## ordered Mg2.5Zn0.5N2 [Pmmn, orthorhombic]
HSE06 results
calculated band gap: 2.06 eV

## Ga2GeO5 [I41/amd, tetragonal], temperature: 300
HSE06 results
lattice thermal conductivity in its best direction at 300 K by the Boltzmann equation in HSE06: 4.95 W/(m K)
mean lattice thermal conductivity with one isotope of each element at 300 K by the Boltzmann equation in HSE06: 4.01 W/(m K)
share of the heat-carrying phonons' scattering that is by four-phonon collisions at 300 K by the Boltzmann equation in HSE06: 18.3 %
free path beyond which half of the heat is carried at 300 K by the Boltzmann equation in HSE06: 6.0 nm
lattice thermal conductivity along a at 300 K by the Boltzmann equation in HSE06: 4.95 W/(m K)
lattice thermal conductivity along b at 300 K by the Boltzmann equation in HSE06: 4.95 W/(m K)

## Ca3Ti2O7 [Cmcm, orthorhombic]
r²SCAN results
formation energy: -3.39 eV/atom
experiment: Ca3Ti2O7 (Cmc21): formation enthalpy = -3950.5 kJ/mol (298 K)

## MnRuGe [C2/m, monoclinic]
r2SCAN+DMFT at 600 K with a fixed double counting results
resistivity's change with a tenth of the assumed scattering rate: 7 %
paramagnet's power factor at 600 K by DMFT: 0.1 μW/(cm K²)
electrons' thermal conductivity at 600 K by DMFT: 10.04 W/(m K)

## Mg2ZnP2 [P3m1], temperature: 300
HSE06 results
lattice thermal conductivity in its best direction at 300 K by the Boltzmann equation in HSE06: 2.27 W/(m K)
mean lattice thermal conductivity with one isotope of each element at 300 K by the Boltzmann equation in HSE06: 2.02 W/(m K)
share of the heat-carrying phonons' scattering that is by four-phonon collisions at 300 K by the Boltzmann equation in HSE06: 10.7 %
free path beyond which half of the heat is carried at 300 K by the Boltzmann equation in HSE06: 12.7 nm
lattice thermal conductivity along a at 300 K by the Boltzmann equation in HSE06: 2.27 W/(m K)
lattice thermal conductivity along b at 300 K by the Boltzmann equation in HSE06: 2.27 W/(m K)

## BaAuZn [P63/mmc]
r²SCAN results
spin polarisation of the current, negative for the minority spin: 0.00 %
lowest plasma frequency of any direction: 4.14 eV
highest plasma frequency of any direction: 5.14 eV
resistivity times mean free path: 14.5 10⁻¹⁶ Ω m²
resistivity times mean free path, along the best axis: 14.1 10⁻¹⁶ Ω m²
resistivity times mean free path, along the worst axis: 15.6 10⁻¹⁶ Ω m²

## Cu2Ga2Te3Se [C2]
HSE06 results
volume: 26.2 Å³/atom

## La2SI2 [R-3m, rhombohedral]
rev-vdW-DF2 results
net magnetic moment: 0.00 μB/atom

## Mo3Si4 [I-43d, cubic]
r²SCAN results
density: 6.54 g/cm³
energy above competing phases: 530 meV/atom
cohesive energy: 5.00 eV/atom
states at Fermi level: 0.27 per eV per atom

## MgGaAlTe4 [I-4, tetragonal], (100)-oriented surface
r²SCAN results
surface energy: 0.41 J/m2

## LuZnGaO4 [P2/m], temperature: 600, bands: hse06, carriers: holes, doping: 19
phonons at Γ and the response to a field (r2SCAN) results
static permittivity, as AMSET was given it: 13.3
polar phonon's effective energy: 67 meV

## BaV13O18 [P-1, triclinic]
r2SCAN+U results
shear modulus: 82 GPa
Young's modulus: 209 GPa

## Hf2MnZn [P4/mmm, tetragonal]
r²SCAN results
formation energy: -0.16 eV/atom

## Na2ZnSiTe4 [I-42m], (110) surface
r2SCAN+rVV10 results
surface energy: 0.29 J/m2

## VO2(B) [C2/m, monoclinic]
HSE06, harmonic results
highest phonon at Γ without the LO shift by HSE06: 967 cm⁻¹
most imaginary phonon (negative, or 0 if there is none) by HSE06: -257 cm⁻¹
lowest optical phonon at Γ (negative if imaginary) by HSE06: -257 cm⁻¹
lowest phonon among the waves that double the cell (negative if imaginary) by HSE06: -254 cm⁻¹
top of the phonon spectrum by HSE06: 1070 cm⁻¹
experiment: VO2 (low-temperature phase, P21/c): highest zone-centre phonon = 710 cm⁻¹ (infrared-active, E perpendicular to a_m, infrared spectroscopy)

## chalcopyrite MgSnSb2, (112)-oriented surface
r2SCAN+rVV10 results
surface energy: 0.60 J/m2

## α-MnMoO4 [C2/m]
r2SCAN+U+rVV10, with HSE06's ε∞ results
highest vibration at Γ, with the longitudinal shift: 995 cm⁻¹
static birefringence: 0.097

## NdAu6Si2 [P4/mmm, tetragonal]
r2SCAN, from the optical spectrum results
plasma energy of the free electrons: 5.35 eV

## BiCuSe [Pmn21, orthorhombic]
r²SCAN results
bulk modulus: 71 GPa

## ordered In0.25Al0.75N [Cm, monoclinic]
r2SCANh results
volume: 11.5 Å³/atom

## RbHf2Se6 [Immm, orthorhombic], wavelength: 633, thickness: 10
r2SCAN+rVV10, from the optical spectrum results
plasma energy of the free electrons: 4.41 eV

## zinc-blende GaAs [F-43m, cubic], temperature: 900
r²SCAN results
lattice thermal conductivity along c at 900 K by the Boltzmann equation in r2SCAN: 11.80 W/(m K)

## YNbSi [P4/nmm, tetragonal]
GGA-PBEsol results
formation energy: -0.69 eV/atom

## ZnInPS [R3m, rhombohedral]
AMSET without the carriers' screening of phonons (r2SCAN's bands fitted to HSE06's, with spin-orbit coupling) results
mobility of holes at 600 K by AMSET: 26 cm²/(V s)
peak power factor with holes at 600 K by AMSET: 14.6 μW/(cm K²)
Seebeck coefficient with 10¹⁹ holes per cm³ at 600 K by AMSET: 380 μV/K
peak figure of merit with holes at 600 K for an assumed lattice: 0.52
mobility of holes at 600 K by AMSET along the second-best axis: 37 cm²/(V s)
rate at which polar phonons scatter holes in the pure crystal at 600 K: 111.8 per ps